Computed values

C8H18N12 [P-1]
functional: r²SCAN+rVV10
cell volume per atom: 8.4 A^3/atom

Pt1 Rh2 Zr1 [P4/mmm]
functional: DFT (r2SCAN)
nearest-neighbour Rh–Pt distance: 2.79 Å
nearest-neighbour Zr–Rh distance: 2.79 Å

Co1 Ru1 Si1 V1 [F$\bar{4}$3m]
functional: DFT (r2SCAN)
volume-normalized absorption cross section of a small nanosphere in water (400–700 nm): 4.6 μm²/μm³
volume-normalized absorption cross section of a small nanosphere in water (700–1350 nm): 3.2 μm²/μm³

Mg1 Te5 Y4 [I4/m]
functional: r²SCAN+rVV10
ρλ along the worst axis: 28.9 ×10⁻¹⁶ Ω m²

ThCr2Si2-type SmIr$_{2}$Si$_{2}$
functional: DFT (r2SCAN)
average volume of samarium atoms by Bader partitioning: 17.0 Å³
average volume of iridium atoms by Bader partitioning: 21.3 Å³
average volume of silicon atoms by Bader partitioning: 12.1 Å³

Ag1 Co1 Y1 [Cmcm]
functional: DFT (r2SCAN)
ρλ along the worst axis: 25.2 ×10⁻¹⁶ Ω m²

ErPdGa [Pnma]
functional: DFT (r2SCAN)
Pd-site V$_{zz}$: 11.4 ×10²¹ V/m²
asymmetry parameter of the electric field gradient at Pd: 0.29
unsigned quadrupole coupling constant (QCC) of Pd: 182 MHz
position of the highest-frequency peak in the palladium NQR spectrum: 53.8 MHz
Ga-site V$_{zz}$: 7.66 ×10²¹ V/m²
asymmetry parameter of the electric field gradient at Ga: 0.14

Au1 Fe3 Pd4 [Pmma]
functional: DFT (r2SCAN)
nearest-neighbour Fe–Pd distance: 2.67 Å
nearest-neighbour Pd–Au distance: 2.73 Å

Eu2 In1 [Pnma]
functional: DFT (r2SCAN)
maximum sphere-projected spin moment: 7.02 μ_B
min E(other magnetic orders) − min E(altermagnetic orders): -24 meV per magnetic atom

Ge4 Pt3 Ru1 Sr2 [P$\bar{4}$m2]
functional: DFT (r2SCAN)
formation energy: -0.79 eV/atom

Ba6Ag2AuO [P21/c]
functional: DFT (r2SCAN)
nearest-neighbour Ba–O distance: 2.74 Å
nearest-neighbour Ba–Au distance: 3.22 Å
nearest-neighbour Ba–Ag distance: 3.39 Å

Po2 Sr1 Tl2 [R$\bar{3}$m]
functional: r²SCAN shifted to the HSE06 gap with spin–orbit coupling
calculated absorption threshold measured from the band-gap energy: 0.15 eV
absorption threshold for vertical transitions at α = 10 μm⁻¹: 1.55 eV
direct-transition absorption coefficient α(589 nm): 34 per μm
maximum theoretical PV efficiency for a 0.5-micrometer-thick absorber (direct absorption only): 23.3 %

Au3 Mg5 [I4/mcm]
functional: DFT (r2SCAN)
interband ε$_{2}$ at 3 eV: 5.0
interband ε$_{2}$ at 5 eV: 2.6

Cr1 Ge1 Mn1 O6 [P4$_{2}$nm]
functional: r²SCAN+U
average volume of manganese atoms by Bader partitioning: 6.6 Å³
average volume of chromium atoms by Bader partitioning: 6.7 Å³
average volume of germanium atoms by Bader partitioning: 6.0 Å³
average volume of oxygen atoms by Bader partitioning: 10.8 Å³

ordered Hg$_{0.5}$Cd$_{0.5}$S [R$\bar{3}$m]
functional: hybrid DFT (HSE06)
calculated band gap: 1.65 eV

Mn1 Ni9 Sb2 [P4/mmm]
functional: r²SCAN with spin–orbit coupling
total spin magnetisation (μ₀M_spin): 0.50 T